Calculated properties

## tetragonal BaCaGa (I4mm)
r²SCAN results
net magnetic moment μ: 0.00 μ_B/atom

## Bi2ZnF8 (C2/m)
r²SCAN results
magnitude of the Zn quadrupole coupling constant: 10.3 MHz
highest nuclear quadrupole resonance frequency of zinc: 3.07 MHz

## orthorhombic LiCoPO$_{4}$ (Pnma)
r2SCAN+U results
dE_g/dP: -13.1 meV/GPa
calculated band gap volume deformation potential: 1.35 eV
calculated volume deformation potential of the minimum direct band gap: 1.35 eV
slope of ln(magnetic moment) vs. ln(volume): 0.04
K: 103 GPa

## triclinic K$_{4}$Ni(N$_{3}$)$_{6}$·2H$_{2}$O (P$\bar{1}$)
r²SCAN results
mean atoms-in-molecules (AIM) charge on K: 0.88 e
mean atoms-in-molecules (AIM) charge on Ni: 1.23 e
mean atoms-in-molecules (AIM) charge on O: -1.24 e
mean atoms-in-molecules (AIM) charge on N: -0.26 e
mean atoms-in-molecules (AIM) charge on H: 0.61 e